Crystal & Symmetry & System & Functional & Result \\
\hline
Ba1 O6 Pb1 Sn2 & I-42m & +1.5% (001) biaxial strain & GGA-PBE & theoretical band-gap energy 1.06 eV \\
Hf2Mo2CN & Cmmm & - & GGA-PBEsol & density of states within about 0.2 eV of the Fermi energy 0.597 states/eV per atom \\